DFT results

crystal & symmetry & theory & length of lattice vector a [Å] & cell length b [Å] & cell parameter along the c axis [Å] & crystal density [g/cm3] & mean nearest-neighbour distance [Å] & minimum distance from O to its nearest neighbors [Å] \\
\hline
C6H4F8N2O6 & P-1, #2 & HSE06+D3 & 5.018 & 6.320 & 9.023 & 2.090 & 1.260 & 1.199 \\